Computed values

Formula	Symmetry	System	Functional	Workfunction [eV]	measured
ThB6	Pm-3m	(311) facet, 3.7 Å film	GGA-PBEsol	4.06	ThB6 (Pm-3m): work function 2.92 eV (thermionic emission)